First-principles data

Within DFT (r2SCAN), the (10-10) w-aluminum nitride surface (film thickness 8.1 Å) is found to have a CBM depth below vacuum of 2.8 eV. In experiments on AlN (wurtzite, P63mc), the electron affinity is 1.9 eV (298 K).